Relaxed structures from a DFT study of these cases:
- a 2-atom Zn cluster on monolayer h-BN
- a single Zn adatom on monolayer h-BN
- a 3-atom Zn cluster on monolayer h-BN
- a 4-atom Zn cluster on monolayer h-BN
- a 5-atom Zn cluster on monolayer h-BN
- a 6-atom Zn cluster on monolayer h-BN

They can include metastable forms and reference structures, such as a clean host or a free molecule. Learned potentials proposed many of the starting structures, and made any amorphous part.

A slab (B25N25Zn), relaxed in r2SCAN+rVV10:
51
Lattice="12.4975 0 0 6.2488 10.8232 0 0 0 18.5" pbc="T T F"
B 0 -0.001 2.009
B 2.499 0 2.01
B 5 0 2.001
B 7.5 0.001 1.99
B 9.999 0 1.999
N 1.25 0.722 2.01
N 3.75 0.721 2.008
N 6.25 0.722 1.999
N 8.749 0.722 1.996
N 11.248 0.722 2.006
B 1.25 2.165 2.009
B 3.75 2.164 2.009
B 6.25 2.165 2.004
B 8.749 2.165 2.002
B 11.248 2.165 2.005
N 2.5 2.886 2.009
N 4.999 2.886 2.008
N 7.499 2.886 2.004
N 9.998 2.887 2.003
N 12.498 2.886 2.005
B 2.499 4.329 2.002
B 4.999 4.329 2.006
B 7.498 4.329 2.005
B 9.998 4.33 2.002
B 12.498 4.329 2
N 3.749 5.051 2.002
N 6.248 5.051 2.005
N 8.748 5.051 2.003
N 11.248 5.051 1.998
N 13.747 5.051 1.995
B 3.749 6.493 1.994
B 6.248 6.494 2.005
B 8.748 6.494 2.004
B 11.247 6.493 1.992
B 13.746 6.493 1.983
N 4.998 7.215 2.001
N 7.498 7.215 2.007
N 9.998 7.215 2
N 12.497 7.216 1.979
N 14.996 7.215 1.979
B 4.999 8.659 2.002
B 7.499 8.658 2.009
B 9.998 8.659 2.002
B 12.497 8.659 1.981
B 14.997 8.659 1.981
N 6.249 9.38 2.009
N 8.749 9.38 2.009
N 11.248 9.38 1.995
N 13.747 9.38 1.974
N 16.247 9.38 1.994
Zn 13.757 7.981 5.227

A slab (B25N25Zn), relaxed in r2SCAN+rVV10:
51
Lattice="12.4975 0 0 6.2488 10.8232 0 0 0 18.5" pbc="T T F"
B 0.001 -0.001 1.986
B 2.499 0 2.007
B 4.999 0 2.006
B 7.498 0 1.985
B 9.998 0 1.961
N 1.25 0.722 2
N 3.749 0.722 2.011
N 6.249 0.722 1.999
N 8.748 0.721 1.966
N 11.248 0.721 1.966
B 1.249 2.165 2.004
B 3.749 2.165 2.012
B 6.249 2.165 2.003
B 8.748 2.164 1.986
B 11.248 2.164 1.986
N 2.499 2.886 2.013
N 4.999 2.886 2.012
N 7.499 2.886 2
N 9.998 2.886 1.992
N 12.497 2.886 2.001
B 2.5 4.329 2.012
B 4.999 4.329 2.012
B 7.498 4.33 2.007
B 9.998 4.33 2.005
B 12.497 4.329 2.008
N 3.749 5.051 2.012
N 6.249 5.051 2.011
N 8.748 5.051 2.008
N 11.248 5.051 2.009
N 13.747 5.05 2.012
B 3.749 6.494 2.003
B 6.249 6.494 2.007
B 8.749 6.494 2.01
B 11.248 6.494 2.011
B 13.747 6.493 2.007
N 4.999 7.215 1.999
N 7.499 7.215 2.007
N 9.998 7.216 2.012
N 12.498 7.216 2.008
N 14.997 7.215 1.999
B 4.999 8.658 1.985
B 7.499 8.658 2.003
B 9.998 8.659 2.01
B 12.497 8.659 2.003
B 14.997 8.658 1.985
N 6.249 9.38 1.99
N 8.749 9.38 2.008
N 11.248 9.38 2.008
N 13.748 9.38 1.99
N 16.247 9.38 1.964
Zn 16.248 10.813 5.204

A slab (B25N25Zn), relaxed in PBEsol:
51
Lattice="12.5185 0 0 6.2592 10.8413 0 0 0 18.5311" pbc="T T F"
B 0 -0.001 2.012
B 2.504 0 2.013
B 5.008 0 2.004
B 7.512 0.001 1.993
B 10.016 0 2.002
N 1.252 0.723 2.014
N 3.756 0.722 2.011
N 6.26 0.723 2.002
N 8.764 0.723 1.999
N 11.267 0.723 2.009
B 1.252 2.168 2.012
B 3.756 2.168 2.013
B 6.26 2.168 2.008
B 8.764 2.169 2.005
B 11.267 2.169 2.009
N 2.504 2.891 2.013
N 5.008 2.891 2.011
N 7.512 2.891 2.007
N 10.015 2.892 2.007
N 12.519 2.891 2.008
B 2.503 4.336 2.006
B 5.007 4.336 2.009
B 7.511 4.337 2.008
B 10.015 4.337 2.005
B 12.518 4.336 2.003
N 3.755 5.059 2.005
N 6.259 5.059 2.008
N 8.762 5.059 2.006
N 11.267 5.059 2.001
N 13.77 5.059 1.998
B 3.755 6.504 1.998
B 6.259 6.505 2.009
B 8.763 6.505 2.008
B 11.265 6.504 1.996
B 13.77 6.504 1.986
N 5.007 7.228 2.004
N 7.511 7.227 2.01
N 10.015 7.228 2.003
N 12.518 7.228 1.982
N 15.021 7.228 1.983
B 5.007 8.673 2.005
B 7.511 8.673 2.012
B 10.015 8.673 2.005
B 12.518 8.674 1.984
B 15.023 8.673 1.984
N 6.259 9.395 2.013
N 8.763 9.396 2.012
N 11.267 9.396 1.998
N 13.77 9.396 1.977
N 16.274 9.396 1.998
Zn 13.78 7.994 5.236

A slab (B25N25Zn), relaxed in rev-vdW-DF2:
51
Lattice="12.5465 0 0 6.2732 10.8656 0 0 0 18.5725" pbc="T T F"
B 0 0.001 2.017
B 2.51 0 2.017
B 5.018 0 2.008
B 7.527 0 1.998
B 10.036 0 2.007
N 1.255 0.724 2.018
N 3.764 0.725 2.016
N 6.272 0.724 2.007
N 8.781 0.724 2.005
N 11.291 0.724 2.014
B 1.254 2.173 2.017
B 3.764 2.174 2.017
B 6.273 2.173 2.013
B 8.782 2.173 2.011
B 11.292 2.173 2.014
N 2.509 2.898 2.017
N 5.018 2.898 2.016
N 7.527 2.897 2.013
N 10.037 2.897 2.013
N 12.546 2.898 2.014
B 2.51 4.347 2.009
B 5.02 4.347 2.014
B 7.529 4.346 2.014
B 10.038 4.345 2.011
B 12.546 4.346 2.008
N 3.764 5.071 2.009
N 6.274 5.071 2.014
N 8.783 5.071 2.012
N 11.291 5.071 2.006
N 13.801 5.071 2.002
B 3.765 6.519 2.001
B 6.274 6.519 2.014
B 8.783 6.519 2.013
B 11.292 6.519 2
B 13.802 6.519 1.988
N 5.019 7.244 2.008
N 7.529 7.244 2.015
N 10.038 7.243 2.008
N 12.548 7.243 1.985
N 15.057 7.244 1.985
B 5.019 8.692 2.009
B 7.527 8.693 2.017
B 10.037 8.692 2.009
B 12.546 8.692 1.987
B 15.056 8.693 1.987
N 6.273 9.418 2.016
N 8.783 9.416 2.016
N 11.292 9.416 2.001
N 13.801 9.416 1.981
N 16.311 9.417 2.001
Zn 13.81 8.008 5.394

A slab (B25N25Zn2), relaxed in r2SCAN+rVV10:
52
Lattice="12.4975 0 0 6.2488 10.8232 0 0 0 18.5" pbc="T T F"
B 0.001 -0.001 1.98
B 2.5 0 2.009
B 4.999 0 2.014
B 7.498 -0.001 1.992
N 1.25 0.722 1.993
N 3.749 0.722 2.015
N 6.249 0.722 2.004
N 8.748 0.722 1.965
N 11.248 0.721 1.95
B 1.251 2.164 1.989
B 3.75 2.165 2.015
B 6.249 2.164 2.005
B 8.748 2.165 1.967
B 11.248 2.164 1.951
N 2.499 2.886 2.009
N 4.999 2.886 2.018
N 7.499 2.886 1.991
N 9.999 2.887 1.951
N 12.498 2.886 1.966
B 2.499 4.329 2.014
B 4.999 4.329 2.021
B 7.499 4.329 2.003
B 9.998 4.331 1.975
B 12.498 4.33 1.984
N 3.749 5.05 2.024
N 6.249 5.051 2.02
N 8.748 5.051 1.998
N 11.248 5.051 1.982
N 13.747 5.051 2.006
B 3.749 6.494 2.021
B 6.249 6.494 2.021
B 8.748 6.495 2.011
B 11.248 6.494 2.004
B 13.747 6.494 2.014
N 4.999 7.215 2.02
N 7.498 7.216 2.02
N 9.998 7.216 2.012
N 12.497 7.215 2.013
N 14.997 7.215 2.018
B 4.999 8.658 2.002
B 7.498 8.659 2.013
B 9.998 8.659 2.016
B 12.497 8.658 2.014
B 14.996 8.658 2.004
N 6.248 9.38 2
N 8.748 9.38 2.015
N 11.248 9.38 2.016
N 13.747 9.38 2.006
N 16.247 9.379 1.984
B 16.246 10.822 1.964
Zn 10.194 0.387 5.236
Zn 11.083 3.264 5.215

A slab (B25N25Zn2), relaxed in r2SCAN+rVV10:
52
Lattice="12.4975 0 0 6.2488 10.8232 0 0 0 18.5" pbc="T T F"
N 6.249 0.721 1.947
B 0 0 2.017
B 2.499 0 2.004
B 9.998 0 2.006
N 1.25 0.722 2.01
N 3.75 0.721 1.981
N 8.748 0.722 1.99
N 11.248 0.722 2.015
B 1.249 2.165 2
B 3.749 2.164 1.967
B 6.25 2.164 1.957
B 8.749 2.164 1.996
B 11.248 2.165 2.016
N 2.5 2.886 1.977
N 4.999 2.886 1.951
N 7.498 2.886 1.979
N 9.998 2.886 2.014
N 12.498 2.886 2.013
B 2.499 4.33 1.984
B 4.999 4.331 1.972
B 7.499 4.33 1.998
B 9.998 4.329 2.02
B 12.498 4.329 2.014
N 3.749 5.051 1.974
N 6.249 5.051 1.994
N 8.748 5.051 2.02
N 11.248 5.051 2.024
N 13.747 5.051 2.002
B 3.749 6.495 1.995
B 6.249 6.495 2.009
B 8.748 6.494 2.025
B 11.248 6.494 2.022
B 13.747 6.494 2.006
N 4.999 7.216 2.006
N 7.498 7.216 2.023
N 9.998 7.215 2.026
N 12.497 7.215 2.013
N 14.997 7.215 2.001
B 4.999 8.659 2.013
B 7.498 8.659 2.022
B 9.998 8.658 2.014
B 12.498 8.658 2.001
B 14.997 8.658 2.002
N 6.249 9.38 2.02
N 8.748 9.38 2.017
N 11.248 9.38 1.997
N 13.747 9.379 1.993
N 16.247 9.38 2.007
B 11.248 10.822 1.972
B 13.749 10.822 1.976
Zn 6.042 1.483 5.226
Zn 3.922 3.572 5.203

A slab (B25N25Zn2), relaxed in PBEsol:
52
Lattice="12.5185 0 0 6.2592 10.8413 0 0 0 18.5311" pbc="T T F"
B 0.001 -0.001 1.984
B 2.504 0 2.013
B 5.007 0 2.017
B 7.511 -0.001 1.996
N 1.252 0.723 1.996
N 3.756 0.723 2.019
N 6.259 0.723 2.008
N 8.763 0.723 1.968
N 11.267 0.723 1.954
B 1.253 2.168 1.992
B 3.756 2.168 2.019
B 6.26 2.168 2.008
B 8.763 2.169 1.97
B 11.267 2.168 1.955
N 2.504 2.891 2.012
N 5.008 2.891 2.021
N 7.512 2.891 1.994
N 10.015 2.891 1.954
N 12.519 2.891 1.969
B 2.503 4.336 2.017
B 5.007 4.336 2.025
B 7.511 4.337 2.006
B 10.015 4.338 1.979
B 12.519 4.337 1.987
N 3.755 5.059 2.028
N 6.26 5.059 2.023
N 8.763 5.06 2.001
N 11.267 5.059 1.985
N 13.77 5.059 2.01
B 3.755 6.505 2.025
B 6.259 6.505 2.024
B 8.763 6.506 2.015
B 11.267 6.505 2.007
B 13.77 6.505 2.017
N 5.007 7.228 2.023
N 7.511 7.228 2.023
N 10.015 7.228 2.015
N 12.518 7.228 2.016
N 15.022 7.228 2.022
B 5.007 8.673 2.005
B 7.511 8.673 2.017
B 10.015 8.673 2.02
B 12.518 8.673 2.017
B 15.021 8.673 2.008
N 6.259 9.396 2.004
N 8.763 9.396 2.018
N 11.267 9.396 2.02
N 13.77 9.396 2.009
N 16.274 9.395 1.988
B 16.273 10.84 1.967
Zn 10.211 0.388 5.245
Zn 11.101 3.269 5.224

A slab (B25N25Zn2), relaxed in rev-vdW-DF2:
52
Lattice="12.5465 0 0 6.2732 10.8656 0 0 0 18.5725" pbc="T T F"
B 0 0 1.994
B 2.509 0 2.018
B 5.019 0 2.021
B 7.527 0 2.001
B 10.037 0 1.978
N 1.255 0.724 2.004
N 3.764 0.724 2.022
N 6.273 0.724 2.013
N 8.783 0.724 1.98
N 11.292 0.725 1.972
B 1.255 2.173 1.999
B 3.764 2.173 2.02
B 6.273 2.173 2.014
B 8.782 2.173 1.985
B 11.292 2.174 1.971
N 2.509 2.898 2.014
N 5.019 2.898 2.022
N 7.528 2.897 2.004
N 10.037 2.897 1.974
N 12.547 2.898 1.981
B 2.509 4.346 2.016
B 5.018 4.346 2.023
B 7.528 4.346 2.012
B 10.037 4.346 1.99
B 12.547 4.347 1.993
N 3.764 5.071 2.023
N 6.273 5.071 2.023
N 8.782 5.07 2.007
N 11.292 5.07 1.993
N 13.801 5.07 2.009
B 3.764 6.52 2.02
B 6.273 6.52 2.023
B 8.783 6.519 2.018
B 11.292 6.519 2.011
B 13.801 6.519 2.016
N 5.019 7.244 2.02
N 7.528 7.244 2.023
N 10.037 7.243 2.019
N 12.546 7.244 2.017
N 15.056 7.244 2.017
B 5.019 8.693 2.007
B 7.528 8.692 2.02
B 10.037 8.692 2.023
B 12.547 8.693 2.019
B 15.056 8.692 2.007
N 6.273 9.417 2.009
N 8.783 9.417 2.022
N 11.292 9.417 2.023
N 13.802 9.417 2.01
N 16.311 9.417 1.992
Zn 10.133 0.28 5.406
Zn 11.269 3.338 5.439

A slab (B25N25Zn3), relaxed in r2SCAN+rVV10:
53
Lattice="12.4975 0 0 6.2488 10.8232 0 0 0 18.5" pbc="T T F"
N 3.749 5.05 1.948
B 0 0 2.015
B 2.499 0 2.011
B 4.999 0 2.007
B 7.499 0 2.01
B 9.998 0 2.014
N 1.25 0.722 2.013
N 3.749 0.722 2.003
N 6.249 0.722 2.003
N 8.748 0.722 2.012
N 11.248 0.722 2.017
B 1.25 2.164 2.006
B 3.749 2.164 1.985
B 6.249 2.164 1.987
B 8.749 2.164 2.008
B 11.248 2.165 2.016
N 2.499 2.886 1.989
N 4.999 2.886 1.965
N 7.498 2.886 1.991
N 9.998 2.886 2.014
N 12.498 2.886 2.013
B 2.499 4.329 1.976
B 4.999 4.329 1.957
B 7.499 4.329 1.987
B 9.998 4.329 2.013
B 12.498 4.329 2.01
N 6.249 5.051 1.965
N 8.748 5.051 2.004
N 11.248 5.051 2.015
N 13.748 5.051 1.996
B 3.749 6.494 1.97
B 6.249 6.494 1.98
B 8.749 6.494 2.008
B 11.248 6.494 2.015
B 13.747 6.494 1.997
N 4.999 7.215 1.977
N 7.498 7.215 2.001
N 9.998 7.215 2.015
N 12.498 7.215 2.01
N 14.997 7.215 1.983
B 4.999 8.659 1.999
B 7.499 8.659 2.009
B 9.998 8.659 2.015
B 12.498 8.658 2.012
B 14.997 8.659 2.001
N 6.249 9.38 2.009
N 8.748 9.38 2.015
N 11.248 9.38 2.014
N 13.747 9.38 2.01
N 16.247 9.38 2.006
Zn 5.806 3.954 5.294
Zn 3.971 6.039 5.297
Zn 5.332 5.387 7.637

A slab (B25N25Zn3), relaxed in r2SCAN+rVV10:
53
Lattice="12.4975 0 0 6.2488 10.8232 0 0 0 18.5" pbc="T T F"
B 0 0 2.007
B 2.5 0 2.008
B 4.999 0 2.012
B 7.498 0 2.014
B 9.998 0 2.012
N 1.25 0.722 1.999
N 3.749 0.722 2.007
N 6.249 0.722 2.016
N 8.748 0.721 2.015
N 11.248 0.722 2.006
B 1.25 2.163 1.984
B 3.75 2.164 1.997
B 6.249 2.164 2.014
B 8.748 2.164 2.014
B 11.246 2.164 1.997
N 2.5 2.886 1.977
N 4.999 2.886 2.004
N 7.498 2.886 2.015
N 9.998 2.886 2.004
N 12.497 2.886 1.977
B 2.502 4.328 1.981
B 5 4.329 1.997
B 7.498 4.329 2.012
B 9.997 4.329 1.997
B 12.495 4.328 1.981
N 3.749 5.051 1.977
N 6.249 5.051 2.006
N 8.748 5.051 2.006
N 11.247 5.051 1.977
N 13.747 5.051 1.993
B 3.751 6.494 1.985
B 6.249 6.494 2.007
B 8.748 6.494 2.007
B 11.246 6.495 1.984
B 13.747 6.497 1.981
N 4.999 7.215 1.999
N 7.498 7.215 2.012
N 9.998 7.215 1.999
N 12.497 7.216 1.977
N 14.997 7.216 1.977
B 4.999 8.659 2.007
B 7.499 8.659 2.013
B 9.998 8.659 2.008
B 12.498 8.66 1.997
B 14.997 8.66 1.997
N 6.249 9.38 2.012
N 8.749 9.38 2.013
N 11.248 9.38 2.007
N 13.747 9.38 2.004
N 16.247 9.38 2.006
Zn 13.758 3.494 5.207
Zn 12.398 5.825 5.207
Zn 15.097 5.837 5.206

A slab (B25N25Zn3), relaxed in r2SCAN+rVV10:
53
Lattice="12.4975 0 0 6.2488 10.8232 0 0 0 18.5" pbc="T T F"
B 0 0.002 1.994
B 2.5 0 2.01
B 4.999 0 2.017
B 7.499 0 2.011
B 9.998 0.001 1.997
N 1.25 0.722 2.009
N 3.749 0.722 2.016
N 6.249 0.722 2.017
N 8.749 0.722 2.01
N 11.248 0.721 2.004
B 1.25 2.165 2.016
B 3.749 2.164 2.011
B 6.249 2.164 2.011
B 8.749 2.165 2.016
B 11.248 2.165 2.018
N 2.499 2.886 2.01
N 4.999 2.886 2.001
N 7.499 2.886 2.01
N 9.998 2.886 2.021
N 12.497 2.886 2.02
B 2.498 4.329 1.998
B 4.999 4.328 1.982
B 7.5 4.328 1.996
B 9.998 4.329 2.018
B 12.497 4.329 2.018
N 3.749 5.05 1.974
N 6.249 5.05 1.97
N 8.748 5.051 2.005
N 11.248 5.051 2.02
N 13.747 5.051 2.004
B 3.748 6.492 1.973
B 6.251 6.493 1.972
B 8.749 6.493 1.997
B 11.248 6.494 2.015
B 13.746 6.493 1.994
N 4.999 7.215 1.977
N 7.499 7.215 1.973
N 9.998 7.215 2.009
N 12.498 7.215 2.009
N 14.997 7.216 1.969
B 7.5 8.659 1.98
B 9.998 8.658 2.01
B 12.497 8.658 2.01
B 14.996 8.66 1.98
B 17.496 8.661 1.972
N 6.249 9.38 1.969
N 8.748 9.38 1.999
N 11.248 9.38 2.016
N 13.747 9.38 2
N 16.247 9.38 1.972
Zn 5.439 5.724 5.202
Zn 15.991 7.597 5.192
Zn 6.089 8.346 5.195

A slab (B25N25Zn3), relaxed in r2SCAN+rVV10:
53
Lattice="12.4975 0 0 6.2488 10.8232 0 0 0 18.5" pbc="T T F"
B 0 0 2.012
B 2.499 0 2.012
B 4.999 0 2.011
B 7.499 0 2.01
B 9.998 0 2.011
N 1.25 0.722 2.016
N 3.749 0.722 2.012
N 6.249 0.722 2.004
N 8.749 0.722 2.007
N 11.248 0.722 2.014
B 1.25 2.164 2.018
B 3.748 2.164 2.007
B 6.249 2.163 1.988
B 8.749 2.164 1.994
B 11.248 2.164 2.011
N 2.5 2.886 2.014
N 4.999 2.886 1.988
N 7.499 2.886 1.974
N 9.998 2.886 1.998
N 12.498 2.886 2.016
B 2.498 4.329 2.008
B 4.997 4.328 1.988
B 7.501 4.328 1.973
B 9.999 4.328 1.988
B 12.498 4.329 2.012
N 3.749 5.051 1.99
N 6.249 5.051 1.987
N 8.748 5.051 1.962
N 11.248 5.051 2.001
N 13.747 5.051 2.013
B 6.249 6.496 1.976
B 8.75 6.495 1.972
B 11.248 6.494 2.002
B 13.747 6.494 2.013
B 16.245 6.495 1.993
N 4.999 7.215 1.979
N 7.499 7.216 1.966
N 9.998 7.215 1.988
N 12.497 7.215 2.012
N 14.997 7.215 2.007
B 4.999 8.66 1.997
B 7.499 8.66 1.99
B 9.998 8.659 2.002
B 12.497 8.659 2.014
B 14.997 8.659 2.011
N 6.249 9.38 2
N 8.748 9.38 2.001
N 11.248 9.38 2.011
N 13.747 9.38 2.015
N 16.247 9.38 2.009
Zn 6.247 3.506 5.189
Zn 7.676 5.806 5.189
Zn 4.979 5.879 5.209

A slab (B25N25Zn3), relaxed in r2SCAN+rVV10:
53
Lattice="12.4975 0 0 6.2488 10.8232 0 0 0 18.5" pbc="T T F"
N 11.248 5.051 1.949
B 0 0 2.016
B 2.499 0 2.007
B 4.999 0.001 1.995
B 7.499 0 2.006
B 9.998 0 2.015
N 1.25 0.722 2.015
N 3.749 0.721 2.01
N 6.249 0.721 2.009
N 8.748 0.722 2.015
N 11.248 0.722 2.016
B 1.25 2.165 2.012
B 3.749 2.165 2.019
B 6.249 2.165 2.019
B 8.748 2.165 2.012
B 11.248 2.165 2.006
N 2.499 2.886 2.016
N 4.999 2.886 2.022
N 7.499 2.886 2.017
N 9.998 2.886 2.001
N 12.498 2.886 2
B 2.5 4.329 2.009
B 4.999 4.329 2.021
B 7.498 4.329 2.011
B 9.998 4.329 1.979
B 12.498 4.329 1.979
N 3.749 5.051 2.017
N 6.249 5.051 2.018
N 8.748 5.051 1.992
N 13.747 5.051 1.989
B 3.749 6.494 2.012
B 6.249 6.494 2.013
B 8.748 6.494 1.983
B 11.248 6.494 1.952
B 13.748 6.494 1.981
N 4.999 7.215 2.017
N 7.499 7.215 2.002
N 9.998 7.216 1.957
N 12.498 7.216 1.954
N 14.997 7.215 2
B 4.999 8.659 2.016
B 7.498 8.659 2.004
B 9.998 8.659 1.97
B 12.498 8.659 1.968
B 14.997 8.658 2.002
N 6.249 9.38 2.015
N 8.748 9.38 1.994
N 11.248 9.38 1.963
N 13.747 9.38 1.992
N 16.247 9.38 2.014
Zn 11.274 5.621 5.338
Zn 11.249 8.336 5.287
Zn 11.118 7.022 7.684

A slab (B25N25Zn3), relaxed in PBEsol:
53
Lattice="12.5185 0 0 6.2592 10.8413 0 0 0 18.5311" pbc="T T F"
B 0 0 2.009
B 2.504 0 2.009
B 5.008 0 2.011
B 7.511 0.001 2.012
B 10.014 0 2.011
N 1.252 0.723 2.003
N 3.756 0.723 2.007
N 6.259 0.723 2.013
N 8.763 0.723 2.013
N 11.267 0.723 2.007
B 1.252 2.167 1.994
B 3.757 2.167 2
B 6.26 2.168 2.012
B 8.763 2.168 2.012
B 11.265 2.167 2
N 2.504 2.89 1.987
N 5.008 2.891 2.005
N 7.511 2.891 2.013
N 10.015 2.891 2.005
N 12.518 2.89 1.987
B 2.506 4.335 1.995
B 5.009 4.336 2
B 7.511 4.336 2.011
B 10.013 4.336 2
B 12.517 4.335 1.995
N 3.757 5.059 1.987
N 6.26 5.059 2.007
N 8.763 5.059 2.007
N 11.266 5.059 1.987
N 13.77 5.059 2.005
B 3.756 6.505 1.994
B 6.259 6.505 2.008
B 8.763 6.505 2.009
B 11.266 6.505 1.994
B 13.77 6.507 1.995
N 5.007 7.227 2.003
N 7.511 7.227 2.012
N 10.015 7.228 2.003
N 12.518 7.228 1.987
N 15.022 7.229 1.987
B 5.007 8.673 2.008
B 7.511 8.673 2.013
B 10.015 8.674 2.009
B 12.518 8.675 2
B 15.022 8.675 2
N 6.259 9.396 2.012
N 8.763 9.396 2.013
N 11.267 9.396 2.007
N 13.77 9.396 2.005
N 16.274 9.396 2.007
Zn 13.779 3.5 5.222
Zn 12.418 5.835 5.222
Zn 15.121 5.846 5.222

A slab (B25N25Zn3), relaxed in rev-vdW-DF2:
53
Lattice="12.5465 0 0 6.2732 10.8656 0 0 0 18.5725" pbc="T T F"
B 0 0 2.017
B 2.509 0 2.017
B 5.019 0 2.02
B 7.528 0 2.022
B 10.037 0 2.021
N 1.255 0.724 2.009
N 3.764 0.724 2.016
N 6.273 0.725 2.023
N 8.783 0.724 2.023
N 11.292 0.724 2.016
B 1.255 2.172 1.992
B 3.765 2.173 2.005
B 6.273 2.173 2.022
B 8.783 2.173 2.022
B 11.291 2.173 2.005
N 2.509 2.897 1.986
N 5.018 2.898 2.012
N 7.528 2.898 2.023
N 10.037 2.897 2.012
N 12.547 2.897 1.987
B 2.51 4.346 1.981
B 5.019 4.346 2.005
B 7.528 4.346 2.02
B 10.037 4.346 2.005
B 12.546 4.346 1.981
N 3.764 5.071 1.986
N 6.273 5.071 2.016
N 8.783 5.071 2.016
N 11.292 5.071 1.986
N 13.801 5.071 1.979
B 3.765 6.52 1.992
B 6.273 6.519 2.017
B 8.782 6.519 2.017
B 11.291 6.52 1.992
B 13.801 6.521 1.981
N 5.019 7.244 2.008
N 7.528 7.244 2.022
N 10.037 7.244 2.009
N 12.546 7.244 1.986
N 15.056 7.244 1.986
B 5.019 8.693 2.017
B 7.528 8.693 2.023
B 10.037 8.693 2.017
B 12.546 8.693 2.005
B 15.056 8.693 2.005
N 6.273 9.417 2.022
N 8.783 9.417 2.022
N 11.292 9.417 2.016
N 13.801 9.417 2.012
N 16.31 9.417 2.016
Zn 13.806 3.373 5.376
Zn 12.33 5.914 5.376
Zn 15.268 5.922 5.376

A slab (B25N25Zn3), relaxed in PBEsol:
53
Lattice="12.5185 0 0 6.2592 10.8413 0 0 0 18.5311" pbc="T T F"
B 0 0 2.019
B 2.504 0 2.011
B 5.007 0.001 1.999
B 7.511 0 2.01
B 10.015 0 2.019
N 1.252 0.723 2.018
N 3.756 0.723 2.013
N 6.259 0.723 2.013
N 8.763 0.723 2.018
N 11.267 0.723 2.019
B 1.252 2.168 2.015
B 3.756 2.168 2.022
B 6.259 2.168 2.022
B 8.763 2.168 2.016
B 11.267 2.169 2.01
N 2.504 2.891 2.019
N 5.007 2.891 2.025
N 7.511 2.891 2.02
N 10.015 2.891 2.004
N 12.519 2.891 2.003
B 2.504 4.336 2.013
B 5.007 4.336 2.024
B 7.511 4.336 2.014
B 10.014 4.336 1.983
B 12.519 4.336 1.982
N 3.756 5.059 2.02
N 6.259 5.059 2.021
N 8.763 5.059 1.995
N 11.267 5.059 1.952
N 13.77 5.059 1.993
B 3.756 6.505 2.016
B 6.259 6.505 2.017
B 8.763 6.505 1.987
B 11.267 6.505 1.955
B 13.771 6.505 1.984
N 5.007 7.228 2.02
N 7.511 7.228 2.006
N 10.015 7.228 1.96
N 12.519 7.228 1.957
N 15.022 7.228 2.003
B 5.007 8.673 2.019
B 7.511 8.673 2.007
B 10.014 8.674 1.974
B 12.519 8.673 1.972
B 15.023 8.673 2.006
N 6.259 9.396 2.018
N 8.763 9.396 1.997
N 11.267 9.396 1.966
N 13.77 9.396 1.995
N 16.274 9.396 2.018
Zn 11.293 5.631 5.347
Zn 11.268 8.35 5.296
Zn 11.137 7.034 7.697

A slab (B25N25Zn3), relaxed in rev-vdW-DF2:
53
Lattice="12.5465 0 0 6.2732 10.8656 0 0 0 18.5725" pbc="T T F"
B 0 0 2.019
B 2.51 0 2.012
B 5.019 0.001 2
B 7.528 0 2.009
B 10.037 0 2.018
N 1.255 0.724 2.014
N 3.764 0.725 2.004
N 6.274 0.725 2.002
N 8.782 0.724 2.013
N 11.292 0.724 2.015
B 1.255 2.173 2.007
B 3.764 2.174 2.01
B 6.273 2.174 2.009
B 8.782 2.172 2.007
B 11.292 2.173 2.005
N 2.509 2.897 2.01
N 5.019 2.898 2.012
N 7.528 2.897 2.01
N 10.037 2.897 1.998
N 12.547 2.897 1.997
B 2.509 4.346 2.01
B 5.019 4.346 2.018
B 7.528 4.346 2.011
B 10.037 4.345 1.988
B 12.547 4.345 1.987
N 3.764 5.071 2.019
N 6.273 5.07 2.02
N 8.783 5.071 2.003
N 11.292 5.07 1.969
N 13.801 5.07 2.001
B 3.764 6.519 2.023
B 6.273 6.519 2.024
B 8.782 6.519 2.006
B 11.292 6.519 1.98
B 13.802 6.519 2.003
N 5.019 7.244 2.028
N 7.528 7.243 2.021
N 10.037 7.244 1.99
N 12.546 7.244 1.986
N 15.056 7.243 2.018
B 5.019 8.693 2.026
B 7.528 8.692 2.02
B 10.038 8.693 1.996
B 12.546 8.693 1.994
B 15.056 8.693 2.018
N 6.273 9.416 2.025
N 8.783 9.416 2.012
N 11.292 9.418 1.988
N 13.8 9.417 2.009
N 16.31 9.417 2.024
Zn 11.303 5.008 5.488
Zn 11.251 7.94 5.473
Zn 10.975 6.485 8.028

A slab (B25N25Zn4), relaxed in r2SCAN+rVV10:
54
Lattice="12.4975 0 0 6.2488 10.8232 0 0 0 18.5" pbc="T T F"
B 0 0.001 2.024
B 2.499 0 2.022
B 4.999 -0.001 2.013
B 7.499 0 2.008
B 9.998 0 2.015
N 1.25 0.722 2.025
N 3.749 0.721 2.012
N 6.249 0.722 2.002
N 8.749 0.722 2.009
N 11.248 0.721 2.023
B 1.249 2.165 2.018
B 3.748 2.162 1.995
B 6.25 2.163 1.981
B 8.749 2.164 1.999
B 11.248 2.164 2.021
N 2.5 2.886 2.001
N 4.999 2.885 1.97
N 7.499 2.886 1.972
N 9.998 2.885 2.008
N 12.498 2.886 2.019
B 4.999 4.328 1.968
B 7.501 4.329 1.976
B 9.999 4.328 2.002
B 12.497 4.329 2.007
B 14.995 4.329 1.987
N 11.248 5.05 2.007
N 3.749 5.051 1.973
N 6.249 5.051 1.969
N 8.749 5.051 1.981
N 13.747 5.051 1.985
B 6.251 6.496 1.976
B 8.749 6.494 1.999
B 11.248 6.493 2.01
B 13.745 6.495 1.99
B 16.246 6.496 1.97
N 4.999 7.215 1.968
N 7.499 7.216 1.995
N 9.998 7.215 2.013
N 12.497 7.216 2.005
N 14.997 7.215 1.975
B 4.999 8.66 1.996
B 7.498 8.66 2.013
B 9.998 8.658 2.02
B 12.498 8.659 2.013
B 14.997 8.659 1.998
N 6.248 9.38 2.014
N 8.748 9.38 2.022
N 11.248 9.379 2.019
N 13.748 9.381 2.008
N 16.247 9.38 2.004
Zn 4.551 3.76 5.175
Zn 14.999 5.782 5.249
Zn 5.336 6.25 5.165
Zn 7.395 4.246 5.257
